Computed values

- CdPbSSe in No. 156: DFT (PBE) average volume per atom 32.8 Å³ per atom
- ZrTi3Nb2N6 in No. 123: DFT (PBEsol) average volume per atom 10.2 Å³ per atom
- AgInBr2 in No. 164, +4.5% biaxial strain in the (0001) plane: MACE-MPA-0 (machine-learned potential) average volume per atom 31.7 Å³ per atom
- BaCa2Ti3O9 in No. 65, at 1.5 GPa: rigid-ion Morse (force field) average volume per atom 11.8 Å³ per atom